Simulation summary

CuAu-I ordered InGaAs₂ in P-4m2, platinum-on-gallium substitution (Pt(Ga)), total spin moment of 1 μB in the 0 charge state and 0 μB in the -1 charge state by HISS (remark: this method missed its lab check) -> transition level ε(-/0) measured from the VBM 0.59 eV, transition level ε(-/0) measured down from the CBM 0.36 eV
unsupported 6-cation-layer HfO₂ (101) slab cleaved from the tetragonal P42/nmc phase, indexed on a 3.6 × 3.6 × 5.2 Å cell, bare, doped with 1 Ce for Hf per 45 Å² cell, dopants in the outermost cation layer by r2SCAN+rVV10 (remark: not checked against measurements; the doped film is only metastable; the k-mesh can miss a band edge) -> dopant-side surface ionization potential 6.73 eV, far-side ionization potential (IP) 7.16 eV, dopant-side electron affinity 4.81 eV, surface electron affinity on the side of the slab furthest from the dopant atoms 5.24 eV, calculated bandgap (counting any surface states) 1.92 eV
gaseous WO2Br⁺, singlet, cation of: bromodioxotungsten by ωB97X-D3(BJ) -> ZPE 0.206 eV
BN (boron nitride) in F-43m, tungsten-on-boron substitution (W(B)) by r²SCAN (remark: this charge state isn't settled) -> nearest-neighbour W–N distance, charge state -1 1.84 angstrom, off-centre displacement of the W atom at charge -1 0.24 angstrom
(2×1)-reconstructed Si(100) surface with each dimer atom capped by one H, C atom (in CHF2; bonded to H and 2 F, and to Si of the surface) of reacted CF2 (turned into CHF2 (with H from the slab, on Si)), surface coverage 0.85 nm⁻² by r2SCAN ΔSCF on r2SCAN+rVV10 geometries (remark: not checked against measurements; other products may be lower) -> shift in C 1s core ionisation energy relative to carbon attached to 2 F in CF₂ gas -5.15 eV, initial-state contribution to the C 1s core-level shift relative to C bonded to 2 F in gas-phase CF₂ -1.42 eV, final-state effect on the C 1s core-electron binding energy shift from C bonded to 2 F in gaseous CF₂ -3.73 eV
SiO₂ (amorphous, densified), one NO molecule, at one cell's bottleneck, in a ring of 8 Si and 8 O atoms, centred 1.93 Å from the nearest atom of the undisturbed glass, closest contact O to O 2.39 Å, at the transition state by r2SCAN+rVV10 (remark: the glass is a bond-switching model; the search can miss sites where the gas takes an electron or reacts) -> QTAIM charge of the molecule -0.04 e, integrated spin density on the molecule divided by the free-molecule value 0.95, intramolecular bond distance 1.164 angstrom, Δr_max of the host atoms 0.53 angstrom, deformation energy of the glass 0.47 eV
rutile TiO₂ supercell (8 formula units) with 2 Ga and 2 Ta substituting for Ti atoms, stress-free orthorhombic cell (Imm2), most stable ordering examined, axes of the rutile prototype with a ≤ b by LDA (remark: the same calculation in r2SCAN+rVV10 missed its lab check; functionals disagree on whether it's polar; the cell is polar, so this may be a frozen ferroelectric's response; undoped rutile TiO2 comes out much too soft) -> soft phonon frequency for polarization along a 55 cm⁻¹, soft-mode frequency ω_s in the b direction 55 cm⁻¹, c-axis soft-mode frequency 117 cm⁻¹, soft-mode share of the a-axis lattice permittivity 0.52, ratio of the soft-mode dielectric strength to the ionic permittivity along b 0.52, proportion of the ionic dielectric response along c arising from the soft phonon 0.26
a-InGaZnO (In:Ga:Zn = 5:1:3), O atom (bonded to 2 In and 2 Zn at 1.98 to 2.25 Å), quenched, defect-free, sample ID 2 by HSE06 on r2SCAN geometries (remark: such values missed their lab check; a learned potential made the glass; the sign means little, as η is near 1) -> ¹⁷O C_Q -2.61 MHz
pair of neutral Se and Ru atoms in vacuum, lowest potential curve found, separated-atom asymptote set to zero by scalar-relativistic MP2 (remark: not checked against measurements) -> pair potential V(r) at r = 1 Å 169.6 eV, pair potential V(r) at r = 1.1 Å 104.6 eV, pair potential V(r) at r = 1.2 Å 63.55 eV, pair potential V(r) at r = 1.3 Å 37.65 eV, pair potential V(r) at r = 1.4 Å 21.39 eV, pair potential V(r) at r = 1.8 Å -1.275 eV
Cu (copper) in Fm-3m, under (110)[1-10] shear, all other stress components relaxed by RPBE -> true shear stress τ at γ = 14% 2.10 GPa, true shear stress τ at γ = 15.8% 2.08 GPa, true shear stress τ at γ = 17.5% 1.99 GPa, true shear stress τ at γ = 21% 1.66 GPa
HF adsorbed on fluorinated bixbyite In2O3(111), with 10.1 F per nm², coverage 0.56 per nm², intact by HSE06-D3//r2SCAN+rVV10 (remark: not checked against measurements; one of several forms of this termination) -> adsorption energy (negative if bound) -1.03 eV
silicon at the coincidence interface joining Cu(111) to a graphene bilayer, one solute in every 0.66 nm², 12:13 surface cells coincident, 16.1° twist, graphene lattice strained by -1.5% and -1.5% by rev-vdW-DF2 (remark: the same calculation in r2SCAN missed its lab check; an idealized interface, with no sites tried inside the graphene) -> Rice-Wang strengthening energy per solute atom (positive = strengthening, negative = embrittling), solute remaining on the Cu surface -0.02 eV